Simulation summary

| Formula | Symmetry | Case | Method | Remark | Result | experiment |
|---|---|---|---|---|---|---|
| W$_3$Ta$_5$ | P2/m | keeping the W$_3$Mo$_5$ lattice | DFT-PBEsol | - | density of states within about 0.2 eV of the Fermi level 0.728 states/eV per atom | - |
| AlN | P63/mmc | started as NiAs type | HSE06+D3(BJ) | - | calculated band gap 6.24 eV | AlN (adamantine, P63mc): band gap = 6.2 eV (300 K) |
| H$_4$AsF | P6$_3$mc | - | DFT-PBEsol | - | elastic constant C11 2.01 GPa; elastic constant C12 1.60 GPa; elastic constant C13 1.79 GPa; elastic constant C33 4.05 GPa; elastic constant C44 0.73 GPa | - |
| Sr$_2$MnFeO$_5$ | Fmmm | - | PBE+U | - | lattice constant a 7.782 Å; lattice constant b 7.887 Å; lattice constant c 16.46 Å | - |
| TiV$_3$O$_6$ | R3 | - | vdW-DF-cx | - | net magnetic moment 0.14 μB/atom | - |
| ordered Cd$_{0.5}$Zn$_{0.5}$S | R3m | - | PBE0@PBE | - | calculated band gap 3.09 eV | - |
| MgS | P63mc | - | PBE+D3(BJ) | - | calculated smallest direct gap 3.631 eV | - |
| ordered Ga$_{0.5}$Al$_{0.5}$Sb | P$\bar{4}$m2 | +3% axial strain in the [110] direction | DFT-PBE | - | energy relative to the unstrained cell 4.662 meV/atom; uniaxial stress, positive in tension 1.698 GPa | - |
| ordered Sn$_{0.5}$Ge$_{0.25}$Si$_{0.25}$O$_2$ | Pmmm | shear strain of +1.5% between the [010] and [100] directions | BLYP | - | energy relative to the unstrained cell 0.833 meV/atom; shear stress 1.549 GPa | - |
| ordered In$_{0.75}$Ga$_{0.25}$As | P$\bar{4}$3m | - | PET-OMat-S (machine-learned potential) | - | bulk modulus 51 GPa | - |
| ordered In$_{0.25}$Ga$_{0.5}$Al$_{0.25}$Sb | Cm | - | DFT (LDA) | doubtful | shear modulus (Hill average) 26.22 GPa; Young's modulus (Hill average) 67.40 GPa; Poisson's ratio (Hill average) 0.285; Vickers hardness (empirical estimate) 3.959 GPa; longitudinal speed of sound in a polycrystal 4.035 km/s; transverse speed of sound in a polycrystal 2.211 km/s | - |
| SnHfS$_2$Se$_2$ | - | two-dimensional structure | DFT-HSE06 | doubtful: the gap is so narrow that the bands may be crossed or inverted | calculated smallest direct gap 1.085 eV | - |
| Cu$_2$O | Pn$\bar{3}$m | +3% axial strain in the [111] direction | PBE+D3 | - | energy relative to the unstrained cell 0.000 meV/atom | - |
| ordered Ga$_{0.5}$Al$_{0.5}$P | P$\bar{4}$m2 | -0.75% axial strain in the [001] direction | DFT-PBEsol | - | static dielectric constant 11.6 | - |
| Ga4AlAs4Sb | Imm2 | - | DFT-PBE | - | volume 24.9 Å³/atom | - |
| beta-Ge$_3$N$_4$ | - | initialized in the P63 phase | DFT-PBE | - | calculated band gap 1.75 eV | - |